First-principles data

Formula	Symmetry	Case	Theory	Remark	Formation enthalpy [eV]
WSeTe	P-3m1	neutral Se-site vacancy (VSe), vs. pure elements, 24 atoms/cell	rev-vdW-DF2	-	3.39
TiZrBa2O6	P4mm	neutral O-site vacancy (VO) (next to 1 Ti), vs. pure elements, 30 atoms/cell	MACE-MPA-0 (machine-learned potential)	-	5.03
Al3As2Sb	P3m1	neutral As-on-Sb antisite (site 2 of 2), 36-atom cell, from the pure elements	DFT-r2SCAN	doubtful: it includes the strain energy of another functional's geometry	-0.82
SiGe5N8	Pm	neutral N vacancy (site 7 of 8), 28-atom cell, from the pure elements	DFT-PBEsol	doubtful	3.02
HfZrCN	P4/mmm	neutral N vacancy, 32-atom cell, from the pure elements	PET-MAD-S 1.6 (machine-learned potential)	-	3.74
1T-hafnium disulphide	-	neutral S-site vacancy (VS), 27-atom cell, Hf-rich growth conditions	r2SCAN+rVV10	doubtful: it includes the strain energy of another functional's geometry	1.65
A15 V3Si	Pm-3n	neutral Si vacancy, 32-atom cell, Si-rich	DFT-PBEsol	-	5.27
Cu3TeS3Cl	Cm	neutral Te-site vacancy (VTe), +0.5% biaxial (11-20) strain, 32-atom supercell, elemental reference states	RPBE	doubtful: it includes the strain energy of another functional's geometry	1.23